GGA-PBEsol run on cubic BaNbO3, at 2 GPa finished: density of electronic states g(E) within roughly 0.2 eV on either side of the Fermi level = 0.241 states/eV per atom, shear modulus (VRH average) = 103.3 GPa, Young's modulus (Voigt–Reuss–Hill average) = 263.6 GPa, C11 = 377.8 GPa, C12 = 105.0 GPa, C44 = 85.65 GPa